DFT results

WRuAl (P3112), on the lattice of WCuAl | DFT (PBEsol) | phonon resistivity ρ_ph perpendicular to c at T = 300 K 118.7 μΩ·cm | phonon contribution to the c-axis resistivity at 300 K 94.25 μΩ·cm | electron-phonon coupling parameter 0.883 | average distance an electron travels between collisions at 300 K 1.524 nm
Sr3Ti2ZrO9 (P-3m1), -1.2% equibiaxial strain in (0001) | evGW@r2SCAN | calculated band-gap energy 4.81 eV